First-principles data

Q: What does DD-PBE0 on HSE06 geometries give for V_In in bixbyite In2O3 (Ia-3, #206) (charge 0, spin 1/2, on the In site with 6 O at a mean 2.19 Å, about C2 symmetry, nucleus: In with 5 O at 2.05 to 2.21 Å, 3.16 Å from the atom with the most spin, mean of 2 alike) (remark: the sign means little, as η is near 1)?
A: The quadrupole coupling eQVzz/h of ¹¹⁵In is -138 MHz.

Q: What does PBEsol on HSE06 geometries give for interstitial O in InGaZnO4 (P2/m) (Ga and Zn ordered in rows, charge +1, spin 1/2, about Cs symmetry, nucleus: In with 6 O at 2.09 to 2.27 Å, 2.99 Å from the atom with the most spin, mean of 2 alike) (remark: the state is in doubt)?
A: The quadrupole coupling eQVzz/h of ¹¹⁵In is 178 MHz and the net spin on the atom (in its Voronoi cell) is 0.006 electrons.